Simulation summary

RPBE//rev-vdW-DF2 predicts that the reaction AlH3(N(CH3)3)(g) + MoO2Br2(g) → Mo(s) + 1/2 AlBr3(g) + 1/2 AlBr(g) + HCN(g) + 2 CO(g) + 11/2 H2(g) (remark: this method missed its lab check, putting depositions too far uphill) has an electronic contribution to the reaction energy of 4.84 eV, a reaction free energy at 200 °C with each gas at 1 bar of -1.01 eV, a reaction free energy at 300 °C with each gas at 1 bar of -2.01 eV and a reaction free energy at 400 °C with each gas at 1 bar of -3.02 eV.
rev-vdW-DF2 gives the reaction Ru(acac)3(g) + 9 (CH3)2NNH2(g) → Ru(s) + 9 CH3NCH2(g) + 9 HCN(g) + 6 CO(g) + 39/2 H2(g) (acac: acetylacetonate) (remark: this method missed its lab check, putting depositions too far uphill) an electronic contribution to the reaction energy of 25.77 eV, a reaction free energy at 200 °C with each gas at 1 bar of -3.16 eV, a reaction free energy at 300 °C with each gas at 1 bar of -7.98 eV and a reaction free energy at 400 °C with each gas at 1 bar of -12.86 eV.
optB88-vdW//rev-vdW-DF2 gives the reaction Ir(CH2CHCH2)3(g) + 6 HCHO(g) → Ir(s) + 9/2 C2H4(g) + 6 CO(g) + 9/2 H2(g) (remark: this method missed its lab check, putting depositions too far uphill) an electronic contribution to the reaction energy of 1.94 eV, a reaction free energy at 200 °C with each gas at 1 bar of -4.44 eV, a reaction free energy at 300 °C with each gas at 1 bar of -5.56 eV and a reaction free energy at 400 °C with each gas at 1 bar of -6.69 eV.
rev-vdW-DF2 predicts that the reaction MoO2Cl2(g) + 5 SiH2I2(g) → MoSi2(s) + SiCl2(g) + 2 SiO(g) + 5 H2(g) + 5 I2(g) (remark: this method missed its lab check, putting depositions too far uphill) has an electronic contribution to the reaction energy of 7.87 eV, a reaction free energy at 200 °C with each gas at 1 bar of 3.73 eV, a reaction free energy at 300 °C with each gas at 1 bar of 2.95 eV and a reaction free energy at 400 °C with each gas at 1 bar of 2.16 eV.
optB88-vdW//rev-vdW-DF2 predicts that the reaction Rh(CH2CHCH2)(CO)2(g) + 6 HCOOH(g) → Rh(s) + 11 CO(g) + 11/2 H2(g) + 3 H2O(g) (remark: this method missed its lab check, putting depositions too far uphill) has an electronic contribution to the reaction energy of 10.07 eV, a reaction free energy at 200 °C with each gas at 1 bar of 0.13 eV, a reaction free energy at 300 °C with each gas at 1 bar of -1.59 eV and a reaction free energy at 400 °C with each gas at 1 bar of -3.31 eV.
r²SCAN+rVV10//rev-vdW-DF2 gives the reaction Ti(CH3)2Cp2(g) + 3 Al(CH3)3(g) + 13/2 H2(g) → Al3Ti(s) + 2 CpH(g) + 11 CH4(g) (remark: this method missed its lab check, putting depositions too far uphill) an electronic contribution to the reaction energy of -7.52 eV, a reaction free energy at 200 °C with each gas at 1 bar of -7.37 eV, a reaction free energy at 300 °C with each gas at 1 bar of -7.55 eV and a reaction free energy at 400 °C with each gas at 1 bar of -7.67 eV.
rev-vdW-DF2 predicts that the reaction Ru(Me-amd)2(CO)2(g) + SiH4(g) → RuSi(s) + 2 CH3NCCH2(g) + 2 HCN(g) + 2 CO(g) + 5 H2(g) (Me-amd: N,N'-dimethylacetamidinate) (remark: this method missed its lab check, putting depositions too far uphill) has an electronic contribution to the reaction energy of 7.60 eV, a reaction free energy at 200 °C with each gas at 1 bar of 0.44 eV, a reaction free energy at 300 °C with each gas at 1 bar of -0.81 eV and a reaction free energy at 400 °C with each gas at 1 bar of -2.07 eV.
optB88-vdW//rev-vdW-DF2 gives the reaction Pt(CH3)2(CO)2(g) + 2 SiH3Cl(g) → PtSi(s) + SiCl2(g) + 2 CO(g) + 3 H2(g) + 2 CH3(g) (remark: this method missed its lab check, putting depositions too far uphill) an electronic contribution to the reaction energy of 3.98 eV, a reaction free energy at 200 °C with each gas at 1 bar of 0.45 eV, a reaction free energy at 300 °C with each gas at 1 bar of -0.19 eV and a reaction free energy at 400 °C with each gas at 1 bar of -0.83 eV.
r²SCAN+rVV10//rev-vdW-DF2 predicts that the reaction 3 RhCl(PF3)2(g) + 11/2 SiH3N(CH3)2(g) → Rh3Si4(s) + 6 PF3(g) + 11/2 CH3NCH2(g) + 3/2 SiCl2(g) + 11 H2(g) (remark: this method missed its lab check, putting depositions too far uphill) has an electronic contribution to the reaction energy of 4.31 eV, a reaction free energy at 200 °C with each gas at 1 bar of -6.85 eV, a reaction free energy at 300 °C with each gas at 1 bar of -8.81 eV and a reaction free energy at 400 °C with each gas at 1 bar of -10.78 eV.
RPBE//rev-vdW-DF2 gives the reaction SiH3N(CH3)2(g) → 1/4 Si3N4(s) + 1/4 SiC(s) + H2(g) + 7/4 CH4(g) (remark: not checked against measurements) an electronic contribution to the reaction energy of -2.63 eV, a reaction free energy at 200 °C with each gas at 1 bar of -3.50 eV, a reaction free energy at 300 °C with each gas at 1 bar of -3.66 eV and a reaction free energy at 400 °C with each gas at 1 bar of -3.82 eV.
r²SCAN+rVV10//rev-vdW-DF2 gives the reaction 1/2 Ni2Si(s) + Si2Cl6(g) → NiSi(s) + 3/2 SiCl4(g) (remark: not checked against measurements) an electronic contribution to the reaction energy of -0.32 eV, a reaction free energy at 200 °C with each gas at 1 bar of -0.58 eV, a reaction free energy at 300 °C with each gas at 1 bar of -0.62 eV and a reaction free energy at 400 °C with each gas at 1 bar of -0.66 eV.
r²SCAN+rVV10//rev-vdW-DF2 gives the reaction Rh(EtCp)(CO)2(g) → Rh(s) + 23/4 C(s) + CO2(g) + 9/4 CH4(g) (remark: this method missed its lab check, putting depositions too far uphill) an electronic contribution to the reaction energy of -3.70 eV, a reaction free energy at 200 °C with each gas at 1 bar of -4.86 eV, a reaction free energy at 300 °C with each gas at 1 bar of -5.08 eV and a reaction free energy at 400 °C with each gas at 1 bar of -5.29 eV.
optB88-vdW//rev-vdW-DF2 predicts that the reaction Cu(acac)2(g) + 28/9 Al(CH3)3(g) → CuAl2(s) + 10/9 Al(acac)(CH3)2(g) + 8/9 CH2CCHCCH(g) + 16/9 CO(g) + 4/3 H2(g) + 16/3 CH4(g) (acac: acetylacetonate) (remark: this method missed its lab check, putting depositions too far uphill) has an electronic contribution to the reaction energy of -0.02 eV, a reaction free energy at 200 °C with each gas at 1 bar of -3.90 eV, a reaction free energy at 300 °C with each gas at 1 bar of -4.61 eV and a reaction free energy at 400 °C with each gas at 1 bar of -5.32 eV.
rev-vdW-DF2 gives the reaction 2 Ni(iPr-dad)2(g) + 1/2 Si2Cl6(g) → Ni2Si(s) + 4 CH3CHCH2(g) + 4 CH3CN(g) + 4 C2H2(g) + 4 HCN(g) + 13/2 H2(g) + 3 HCl(g) (iPr-dad: 1,4-diisopropyl-1,4-diazabutadiene) (remark: this method missed its lab check, putting depositions too far uphill) an electronic contribution to the reaction energy of 24.85 eV, a reaction free energy at 200 °C with each gas at 1 bar of 4.33 eV, a reaction free energy at 300 °C with each gas at 1 bar of 0.69 eV and a reaction free energy at 400 °C with each gas at 1 bar of -2.95 eV.
r²SCAN+rVV10//rev-vdW-DF2 predicts that the reaction 15 CoSi2(s) + Co(EtCp)2(g) → 16 CoSi(s) + 14 SiC(s) + 9 H2(g) (remark: this method missed its lab check, putting depositions too far uphill) has an electronic contribution to the reaction energy of -6.33 eV, a reaction free energy at 200 °C with each gas at 1 bar of -11.62 eV, a reaction free energy at 300 °C with each gas at 1 bar of -12.33 eV and a reaction free energy at 400 °C with each gas at 1 bar of -13.03 eV.
r²SCAN+rVV10//rev-vdW-DF2 gives the reaction W(CH3)6(g) + 2 SiH3CH3(g) → WSi2(s) + C2H6(g) + 6 CH4(g) (remark: this method missed its lab check, putting depositions too far uphill) an electronic contribution to the reaction energy of -8.57 eV, a reaction free energy at 200 °C with each gas at 1 bar of -10.27 eV, a reaction free energy at 300 °C with each gas at 1 bar of -10.70 eV and a reaction free energy at 400 °C with each gas at 1 bar of -11.10 eV.
RPBE//rev-vdW-DF2 gives the reaction Ru(acac)3(g) + Al(CH3)3(g) + 1/2 H2(g) → RuAl(s) + Hacac(g) + 1/2 CH3CHCHC(CH3)O(g) + 3/2 CH3CCC(CH3)O(g) + 3/2 HCHO(g) + 3/2 CH4(g) + 1/2 H2O(g) (Hacac: acetylacetone (enol), acac: acetylacetonate) (remark: this method missed its lab check, putting depositions too far uphill) an electronic contribution to the reaction energy of 1.14 eV, a reaction free energy at 200 °C with each gas at 1 bar of -2.19 eV, a reaction free energy at 300 °C with each gas at 1 bar of -2.84 eV and a reaction free energy at 400 °C with each gas at 1 bar of -3.48 eV.
RPBE//rev-vdW-DF2 gives the reaction 8/3 Ti(CH3)Cl3(g) + 10/3 Al(CH3)3(g) → TiAl2(s) + 5/3 TiCl4(g) + 4/3 Al(CH3)2Cl(g) + 10 CH3(g) (remark: this method missed its lab check, putting depositions too far uphill) an electronic contribution to the reaction energy of 15.51 eV, a reaction free energy at 200 °C with each gas at 1 bar of 10.43 eV, a reaction free energy at 300 °C with each gas at 1 bar of 9.54 eV and a reaction free energy at 400 °C with each gas at 1 bar of 8.66 eV.
RPBE//rev-vdW-DF2 gives the reaction 2 Ir(C2H4)2Cp(g) + 9 AlH3(N(CH3)3)(g) → Ir2Al9(s) + 2 CpH(g) + 9 N(CH3)3(g) + 4 C2H4(g) + 25/2 H2(g) (remark: this method missed its lab check, putting depositions too far uphill) an electronic contribution to the reaction energy of -8.15 eV, a reaction free energy at 200 °C with each gas at 1 bar of -18.70 eV, a reaction free energy at 300 °C with each gas at 1 bar of -20.76 eV and a reaction free energy at 400 °C with each gas at 1 bar of -22.83 eV.
RPBE//rev-vdW-DF2 gives the reaction 5/2 Mo(s) + CO(g) → Mo2C(s) + 1/2 MoO2(s) (remark: not checked against measurements) an electronic contribution to the reaction energy of -2.06 eV, a reaction free energy at 200 °C with each gas at 1 bar of -1.16 eV, a reaction free energy at 300 °C with each gas at 1 bar of -0.97 eV and a reaction free energy at 400 °C with each gas at 1 bar of -0.79 eV.
rev-vdW-DF2 predicts that the reaction Co(CO)3(NO)(g) → Co(s) + C(s) + 2 CO2(g) + 1/2 N2(g) (remark: this method missed its lab check, putting depositions too far uphill) has an electronic contribution to the reaction energy of -2.81 eV, a reaction free energy at 200 °C with each gas at 1 bar of -3.46 eV, a reaction free energy at 300 °C with each gas at 1 bar of -3.59 eV and a reaction free energy at 400 °C with each gas at 1 bar of -3.72 eV.
optB88-vdW//rev-vdW-DF2 gives the reaction IrH(PF3)4(g) + 2 SiH2I2(g) → IrSi(s) + SiI4(g) + 4 PF3(g) + 5/2 H2(g) (remark: this method missed its lab check, putting depositions too far uphill) an electronic contribution to the reaction energy of 0.58 eV, a reaction free energy at 200 °C with each gas at 1 bar of -2.68 eV, a reaction free energy at 300 °C with each gas at 1 bar of -3.28 eV and a reaction free energy at 400 °C with each gas at 1 bar of -3.88 eV.
optB88-vdW//rev-vdW-DF2 gives the reaction Co(acac)2(g) + SiHCl3(g) + 2 H2(g) → CoSi(s) + 2 CH3CCH(g) + C2H4(g) + 2 CO(g) + 3 HCl(g) + 2 H2O(g) (acac: acetylacetonate) (remark: this method missed its lab check, putting depositions too far uphill) an electronic contribution to the reaction energy of 7.51 eV, a reaction free energy at 200 °C with each gas at 1 bar of 2.49 eV, a reaction free energy at 300 °C with each gas at 1 bar of 1.51 eV and a reaction free energy at 400 °C with each gas at 1 bar of 0.54 eV.
rev-vdW-DF2 predicts that the reaction 15/4 Mo3Si(s) + Si3H8(g) → 9/4 Mo5Si3(s) + 4 H2(g) (remark: not checked against measurements) has an electronic contribution to the reaction energy of -2.97 eV, a reaction free energy at 200 °C with each gas at 1 bar of -4.46 eV, a reaction free energy at 300 °C with each gas at 1 bar of -4.73 eV and a reaction free energy at 400 °C with each gas at 1 bar of -5.01 eV.
rev-vdW-DF2 gives the reaction 3 IrCl(CO)3(g) + 13/4 Si2H6(g) → Ir3Si5(s) + 3/2 SiCl2(g) + 9 CO(g) + 39/4 H2(g) (remark: this method missed its lab check, putting depositions too far uphill) an electronic contribution to the reaction energy of -0.67 eV, a reaction free energy at 200 °C with each gas at 1 bar of -9.37 eV, a reaction free energy at 300 °C with each gas at 1 bar of -11.00 eV and a reaction free energy at 400 °C with each gas at 1 bar of -12.62 eV.
RPBE//rev-vdW-DF2 predicts that the reaction Ti(N(CH3)2)4(g) + 1/2 [AlCl3]2(g) + 3/2 H2(g) → TiAl(s) + 2 HN(CH3)2(g) + 2 CH3NCH2(g) + 3 HCl(g) (remark: this method missed its lab check, putting depositions too far uphill) has an electronic contribution to the reaction energy of 5.84 eV, a reaction free energy at 200 °C with each gas at 1 bar of 2.84 eV, a reaction free energy at 300 °C with each gas at 1 bar of 2.25 eV and a reaction free energy at 400 °C with each gas at 1 bar of 1.67 eV.
optB88-vdW//rev-vdW-DF2 predicts that the reaction Ir(EtCp)(cod)(g) + Al(C2H5)3(g) → IrAl(s) + cyclo[C(CCH2)CHCHCHCH](g) + 7 C2H4(g) + H2(g) (cod: 1,5-cyclooctadiene) (remark: this method missed its lab check, putting depositions too far uphill) has an electronic contribution to the reaction energy of 4.83 eV, a reaction free energy at 200 °C with each gas at 1 bar of -1.21 eV, a reaction free energy at 300 °C with each gas at 1 bar of -2.31 eV and a reaction free energy at 400 °C with each gas at 1 bar of -3.41 eV.
optB88-vdW//rev-vdW-DF2 gives the reaction CoCp2(g) + 13/4 Al(C2H5)3(g) → CoAl(s) + 9/4 Al(C2H5)2Cp(g) + 11/8 C2H4(g) + 13/4 C2H6(g) (remark: this method missed its lab check, putting depositions too far uphill) an electronic contribution to the reaction energy of -2.79 eV, a reaction free energy at 200 °C with each gas at 1 bar of -4.07 eV, a reaction free energy at 300 °C with each gas at 1 bar of -4.34 eV and a reaction free energy at 400 °C with each gas at 1 bar of -4.59 eV.
rev-vdW-DF2 predicts that the reaction NiCp(NO)(g) + 2 SiH4(g) → NiSi2(s) + CpH(g) + 7/2 H2(g) + NO(g) (remark: this method missed its lab check, putting depositions too far uphill) has an electronic contribution to the reaction energy of -0.41 eV, a reaction free energy at 200 °C with each gas at 1 bar of -1.89 eV, a reaction free energy at 300 °C with each gas at 1 bar of -2.18 eV and a reaction free energy at 400 °C with each gas at 1 bar of -2.48 eV.
r²SCAN+rVV10//rev-vdW-DF2 predicts that the reaction 11/4 IrSi(s) + Ir(CH2CHCH2)(CO)3(g) → 5/4 Ir3Si(s) + 3/2 SiO2(s) + 19/4 C(s) + 5/4 CH4(g) (remark: this method missed its lab check, putting depositions too far uphill) has an electronic contribution to the reaction energy of -9.68 eV, a reaction free energy at 200 °C with each gas at 1 bar of -8.87 eV, a reaction free energy at 300 °C with each gas at 1 bar of -8.71 eV and a reaction free energy at 400 °C with each gas at 1 bar of -8.55 eV.
optB88-vdW//rev-vdW-DF2 gives the reaction Ru(acac)3(g) + 6 Al(CH3CH(CH2)CH3)3(g) → RuAl6(s) + Hacac(g) + 2 CH3CHCHC(CH3)O(g) + 18 CH3C(CH2)CH3(g) + 11/2 H2(g) + 2 H2O(g) (Hacac: acetylacetone (enol), acac: acetylacetonate) (remark: this method missed its lab check, putting depositions too far uphill) an electronic contribution to the reaction energy of 10.45 eV, a reaction free energy at 200 °C with each gas at 1 bar of -7.51 eV, a reaction free energy at 300 °C with each gas at 1 bar of -10.79 eV and a reaction free energy at 400 °C with each gas at 1 bar of -14.08 eV.
rev-vdW-DF2 predicts that the reaction 1/2 [NiCl2]2(g) + 3/4 Si2H6(g) → NiSi(s) + 1/2 SiCl4(g) + 9/4 H2(g) (remark: this method missed its lab check, putting depositions too far uphill) has an electronic contribution to the reaction energy of -3.76 eV, a reaction free energy at 200 °C with each gas at 1 bar of -4.28 eV, a reaction free energy at 300 °C with each gas at 1 bar of -4.37 eV and a reaction free energy at 400 °C with each gas at 1 bar of -4.47 eV.